Simulation summary

| compound | symmetry | case | theory | remark | result |
|---|---|---|---|---|---|
| IrSi | Pnma | dissolved Pt, rich limits set by the pure elements or spontaneous vacancies, ignoring other compounds | RPBE on r2SCAN geometries | not checked against measurements | equilibrium activation energy of diffusion as an interstitial, from its most stable site (Ir-rich) 3.50 eV; equilibrium activation energy of diffusion as an interstitial, from its most stable site (Si-rich) 4.83 eV |
| cubic ZrC | Fm-3m, cubic | Ge dissolved, Δμi ≤ 0 and vacancy E_f ≥ 0 as the only bounds on the rich limits, no limits from other compounds | PBEsol on r2SCAN geometries | not checked against measurements | equilibrium activation energy of diffusion as an interstitial, from its most stable site (Zr-rich) 7.02 eV; equilibrium activation energy of diffusion as an interstitial, from its most stable site (C-rich) 6.05 eV |
| ZrN | Fm-3m | dissolved Ge, rich limits set by the pure elements or spontaneous vacancies, ignoring other compounds | PBEsol on r2SCAN geometries | not checked against measurements | equilibrium activation energy of diffusion as an interstitial, from its most stable site (Zr-rich) 8.66 eV; equilibrium activation energy of diffusion as an interstitial, from its most stable site (N-rich) 9.40 eV |
| TiSi2 | Cmcm | dissolved W, rich limits set by the pure elements or spontaneous vacancies, ignoring other compounds | optB86b-vdW on r2SCAN geometries | not checked against measurements | equilibrium activation energy of diffusion as an interstitial, from its most stable site (Ti-rich) 5.44 eV; equilibrium activation energy of diffusion as an interstitial, from its most stable site (Si-rich) 6.23 eV |
| RhSi | Pnma | dissolved Al, rich limits set by the pure elements or spontaneous vacancies, ignoring other compounds | PBEsol on r2SCAN geometries | not checked against measurements | equilibrium activation energy of diffusion as an interstitial, from its most stable site (Rh-rich) 3.88 eV; equilibrium activation energy of diffusion as an interstitial, from its most stable site (Si-rich) 2.45 eV |
| cubic NiSi2 | Fm-3m, cubic | W dissolved, Δμi ≤ 0 and vacancy E_f ≥ 0 as the only bounds on the rich limits, no limits from other compounds | r2SCAN | not checked against measurements | equilibrium activation energy of diffusion as an interstitial, from its most stable site (Ni-rich) 5.53 eV; equilibrium activation energy of diffusion as an interstitial, from its most stable site (Si-rich) 5.62 eV |
| cubic WN | Pm-3m, cubic | Os dissolved, Δμi ≤ 0 and vacancy E_f ≥ 0 as the only bounds on the rich limits, no limits from other compounds | optB86b-vdW on r2SCAN geometries | not checked against measurements; a lower, disordered structure isn't counted; a lower resting form isn't counted; this route is in doubt | equilibrium activation energy of diffusion as an interstitial, from its most stable site (W-rich) 5.50 eV; equilibrium activation energy of diffusion as an interstitial, from its most stable site (N-rich) 6.58 eV |
| cubic HfN | Fm-3m, cubic | Ga dissolved, Δμi ≤ 0 and vacancy E_f ≥ 0 as the only bounds on the rich limits, no limits from other compounds | RPBE on r2SCAN geometries | not checked against measurements; this route is in doubt | equilibrium activation energy of diffusion as an interstitial, from its most stable site (Hf-rich) 7.90 eV; equilibrium activation energy of diffusion as an interstitial, from its most stable site (N-rich) 8.49 eV |
| orthorhombic NiSi | Pnma, orthorhombic | Rh dissolved, Δμi ≤ 0 and vacancy E_f ≥ 0 as the only bounds on the rich limits, no limits from other compounds | r2SCAN | not checked against measurements | equilibrium activation energy of diffusion as an interstitial, from its most stable site (Ni-rich) 3.58 eV; equilibrium activation energy of diffusion as an interstitial, from its most stable site (Si-rich) 4.53 eV |
| tetragonal WSi2 | I4/mmm, tetragonal | Os dissolved, Δμi ≤ 0 and vacancy E_f ≥ 0 as the only bounds on the rich limits, no limits from other compounds | PBEsol on r2SCAN geometries | not checked against measurements; may not be converged with the cell's size; this route is in doubt | equilibrium activation energy of diffusion as an interstitial, from its most stable site (W-rich) 8.27 eV; equilibrium activation energy of diffusion as an interstitial, from its most stable site (Si-rich) 9.61 eV |
| hexagonal ZrB2 | P6/mmm, hexagonal | V dissolved, Δμi ≤ 0 and vacancy E_f ≥ 0 as the only bounds on the rich limits, no limits from other compounds | r2SCAN | not checked against measurements; may not be converged with the cell's size; this route is in doubt | equilibrium activation energy of diffusion as an interstitial, from its most stable site (Zr-rich) 9.18 eV; equilibrium activation energy of diffusion as an interstitial, from its most stable site (B-rich) 12.38 eV |
| Nb4N3 | I4/mmm | dissolved Ag, rich limits set by the pure elements or spontaneous vacancies, ignoring other compounds | RPBE on r2SCAN geometries | not checked against measurements | equilibrium activation energy of diffusion as an interstitial, from its most stable site (Nb-rich) 5.66 eV; equilibrium activation energy of diffusion as an interstitial, from its most stable site (N-rich) 7.03 eV |
| trigonal W2C | P-31m, trigonal | Nb dissolved, Δμi ≤ 0 and vacancy E_f ≥ 0 as the only bounds on the rich limits, no limits from other compounds | RPBE on r2SCAN geometries | not checked against measurements | equilibrium activation energy of diffusion as an interstitial, from its most stable site (W-rich) 7.97 eV; equilibrium activation energy of diffusion as an interstitial, from its most stable site (C-rich) 8.02 eV |
| hexagonal Pd2Si | P-62m, hexagonal | Mn dissolved, Δμi ≤ 0 and vacancy E_f ≥ 0 as the only bounds on the rich limits, no limits from other compounds | RPBE on r2SCAN geometries | not checked against measurements | equilibrium activation energy of diffusion as an interstitial, from its most stable site (Pd-rich) 4.02 eV; equilibrium activation energy of diffusion as an interstitial, from its most stable site (Si-rich) 3.51 eV |
| V2N | P-31m | dissolved Li, rich limits set by the pure elements or spontaneous vacancies, ignoring other compounds | PBEsol on r2SCAN geometries | not checked against measurements | equilibrium activation energy of diffusion as an interstitial, from its most stable site (V-rich) 3.55 eV; equilibrium activation energy of diffusion as an interstitial, from its most stable site (N-rich) 5.24 eV |
| hexagonal TaN | P-6m2, hexagonal | Cd dissolved, Δμi ≤ 0 and vacancy E_f ≥ 0 as the only bounds on the rich limits, no limits from other compounds | RPBE on r2SCAN geometries | not checked against measurements; a structure wasn't relaxed in its final electronic state; a lower, disordered structure isn't counted; this route is in doubt | equilibrium activation energy of diffusion as an interstitial, from its most stable site (Ta-rich) 11.83 eV; equilibrium activation energy of diffusion as an interstitial, from its most stable site (N-rich) 13.72 eV |
| hexagonal Zr | P63/mmc, hexagonal | Fe dissolved | optB86b-vdW on r2SCAN geometries | the same calculation in r2SCAN missed its lab check | equilibrium activation energy of diffusion as an interstitial, from its most stable site 0.37 eV |
| cubic Mo3Si | Pm-3n, cubic | Mn dissolved, Δμi ≤ 0 and vacancy E_f ≥ 0 as the only bounds on the rich limits, no limits from other compounds | r2SCAN | not checked against measurements | equilibrium activation energy of diffusion as an interstitial, from its most stable site (Mo-rich) 6.38 eV; equilibrium activation energy of diffusion as an interstitial, from its most stable site (Si-rich) 6.31 eV |
| hexagonal VN | P-6m2, hexagonal | Re dissolved, Δμi ≤ 0 and vacancy E_f ≥ 0 as the only bounds on the rich limits, no limits from other compounds | PBEsol on r2SCAN geometries | not checked against measurements; this route is in doubt | equilibrium activation energy of diffusion as an interstitial, from its most stable site (V-rich) 12.22 eV; equilibrium activation energy of diffusion as an interstitial, from its most stable site (N-rich) 14.98 eV |
| Ta2N | P-31m | dissolved Fe, rich limits set by the pure elements or spontaneous vacancies, ignoring other compounds | optB86b-vdW on r2SCAN geometries | not checked against measurements | equilibrium activation energy of diffusion as an interstitial, from its most stable site (Ta-rich) 3.59 eV; equilibrium activation energy of diffusion as an interstitial, from its most stable site (N-rich) 5.14 eV |
| cubic HfC | Fm-3m, cubic | Mn dissolved, Δμi ≤ 0 and vacancy E_f ≥ 0 as the only bounds on the rich limits, no limits from other compounds | optB86b-vdW on r2SCAN geometries | not checked against measurements | equilibrium activation energy of diffusion as an interstitial, from its most stable site (Hf-rich) 4.47 eV; equilibrium activation energy of diffusion as an interstitial, from its most stable site (C-rich) 5.89 eV |
| cubic Ni3Si | Pm-3m, cubic | Os dissolved, Δμi ≤ 0 and vacancy E_f ≥ 0 as the only bounds on the rich limits, no limits from other compounds | r2SCAN | not checked against measurements; this route is in doubt | equilibrium activation energy of diffusion as an interstitial, from its most stable site (Ni-rich) 4.88 eV; equilibrium activation energy of diffusion as an interstitial, from its most stable site (Si-rich) 5.46 eV |
| cubic W | Pm-3n, cubic | Ir dissolved | PBEsol on r2SCAN geometries | the same calculation in r2SCAN missed its lab check | equilibrium activation energy of diffusion as an interstitial, from its most stable site 7.91 eV |
| cubic TiC | Fm-3m, cubic | Ga dissolved, Δμi ≤ 0 and vacancy E_f ≥ 0 as the only bounds on the rich limits, no limits from other compounds | optB86b-vdW on r2SCAN geometries | not checked against measurements | equilibrium activation energy of diffusion as an interstitial, from its most stable site (Ti-rich) 6.45 eV; equilibrium activation energy of diffusion as an interstitial, from its most stable site (C-rich) 5.59 eV |
| orthorhombic Mo2C | Pbcn, orthorhombic | Fe dissolved, Δμi ≤ 0 and vacancy E_f ≥ 0 as the only bounds on the rich limits, no limits from other compounds | r2SCAN | not checked against measurements | equilibrium activation energy of diffusion as an interstitial, from its most stable site (Mo-rich) 3.99 eV; equilibrium activation energy of diffusion as an interstitial, from its most stable site (C-rich) 4.25 eV |